First-principles data

- Heusler Co$_2$MnSb (#225): HSE06 computed band-gap energy 0.00 eV
- cadmium mercury zinc sulfide (CdHgZn$_3$S$_5$) (#160): DD-r2SCANH+SOC computed band-gap energy 2.24 eV
- Rb2Cs2OBr2 (I4/mmm): WC computed band-gap energy 0.55 eV
- NaYAs$_2$O$_7$ (#5), +2% uniaxial deformation along [100]: LDA computed band-gap energy 3.64 eV